Within DFT-PBEsol, Ba substituting for Y in LaYP2 in P4/mmm (1 in 8) is found to have a unit-cell parameter a of 4.141 Å, a lattice parameter c of 5.841 Å, a ⟨d_NN⟩ (dopant site, 6-fold coordination) of 3.092 Å and a change in cell volume per atom of 2.538 %.
rhombohedral TlLaSeTe in R3m was studied in DFT (LDA) (remark: doubtful: it includes the strain energy of another functional's geometry), where its E_f equals -1.19 eV/atom.
A potassium-for-strontium substitution (KSr) in tetragonal Cu2Ca2Sr in P4/mbm (sublattice concentration 1/6) was studied in PET-OMat-S (machine-learned potential), where its energy of substitution equals 0.73 eV.
The (100) surface of Nb2Ti3C5 in C2/m (13.3 Å film) was studied in DFT-PBEsol, where its D(E) averaged from about 0.2 eV below to about 0.2 eV above E_F equals 0.334 states/eV per atom.
an orthorhombic PtTiGe2(010) slab in Pmc2_1 (19.3 Å thick) was studied in DFT-PBEsol, where its specific surface energy equals 1.54 J m⁻².
a monoclinic AuLiS2(100) slab in C2/m (13.4 Å thick) was studied in BEEF-vdW, where its ionisation energy equals 6.37 eV.
hexagonal Sn3NiPd2Sc3 in P-62m was studied in DFT-HSE06, where its D(E) averaged from about 0.4 eV below to about 0.4 eV above E_F equals 0.255 states/eV per atom.
Within SevenNet-l3i5 (machine-learned potential), tetragonal Ga2AsBi in I-42d is found to have a mean atomic volume of 28.5 Å³ per atom.
a L10 HgPt(110) slab (8.4 Å thick) was studied in DFT-HSE06 (remark: doubtful: it includes the strain energy of another functional's geometry), where its specific surface energy equals 0.97 J m⁻².
cubic GaAu2Zr in Fm-3m was studied in DFT-HSE06, where its D(E) averaged from about 0.4 eV below to about 0.4 eV above E_F equals 0.271 states/eV per atom.
Within DFT (LDA), a monoclinic AlGa2As3(100) slab in C2 (6.0 Å thick) is found to have an electron affinity (EA) of 5.09 eV.
Within DFT-r2SCAN, Sn substituting for Ag (site 1 of 2) in Ag3PSe4 in Pmn21 (16.7% Sn) is found to have a ⟨d_NN⟩ (dopant site, 6-fold coordination) of 3.061 Å and a change in cell volume per atom of 2.546 %.
Within DFT-r2SCAN, Ti4AuAsN2 in P-6m2 is found to have a mean atomic volume of 13.1 Å³ per atom.
Within DFT-PBEsol, a phosphorus-for-tellurium substitution (PTe) in monoclinic SnZnCu2Se3Te in Cm (sublattice concentration 1/4) is found to have a D(E) averaged from about 0.4 eV below to about 0.4 eV above E_F of 0.266 states/eV per atom.
tetragonal InBa2O3Br in P4/nmm was studied in DFT-HSE06, where its calculated width of the largest electronic gap close to E_F equals 3.300 eV and its calculated energy of the lowest unoccupied state relative to the highest occupied state equals 3.300 eV.
cubic FeZr in Pm-3m was studied in DFT-r2SCAN, where its unit-cell parameter a equals 3.158 Å.